tetragonal ordered Mg$_{0.75}$Zn$_{0.25}$O [P4/nmm, tetragonal], -1.5% biaxial strain in the (001) plane by DD-RSH-CAM -> calculated energy gap 6.4 eV
tetragonal Al$_{3}$Co$_{2}$Ir [P4/mmm, tetragonal] by PBEsol+DMFT -> calculated energy gap 0.0 eV
orthorhombic ZrIBr$_{2}$ [Ama2, orthorhombic] by rVV10 -> calculated energy gap 0.0 eV
monoclinic SnZnCu$_{2}$SeTe$_{3}$ [Cm, monoclinic], +3% biaxial strain in the (001) plane by r2SCAN+SOC -> calculated energy gap 0.0 eV
trigonal Ba$_{3}$Se$_{2}$Te [P$\bar{3}$m1, trigonal], on the lattice of Sr3Se2Te by DD-RSH-CAM -> calculated energy gap 2.4 eV
monoclinic lead zirconate (PbZrO$_{3}$) [P2$_{1}$/m, monoclinic], at 12 GPa by TASK -> calculated energy gap 3.9 eV
Mg6La4CdAg [Fmm2] by BEEF-vdW -> calculated energy gap 0.0 eV
BaNi2Al2 [C2/m] by PBEsol+DMFT -> calculated energy gap 0.0 eV